{"formula": "calcium gold selenide CaAu₂Se₄", "sg": "I4₁/a", "xc": "MACE-MPA-0 (machine-learned potential)", "C44 [GPa]": 12.56, "Hill-averaged Poisson ratio": 0.380, "aggregate compressional wave velocity V_P [km s⁻¹]": 2.910, "S-wave velocity of the polycrystalline material [km s⁻¹]": 1.280, "Debye temperature (elastic) [K]": 146.3}
{"formula": "SnGeSi₄", "sg": "P3m1", "xc": "PET-MAD-S 1.6 (machine-learned potential)", "formation energy [eV atom⁻¹]": 0.09}
{"formula": "Cd₂SeTe", "sg": "C222", "case": "C222 ordered phase", "xc": "GGA-PBEsol", "formation energy [eV atom⁻¹]": -0.46}
{"formula": "Cu₂SiO₄", "sg": "I4₁/amd", "xc": "SevenNet-l3i5 (machine-learned potential)", "C44 [GPa]": 32.84}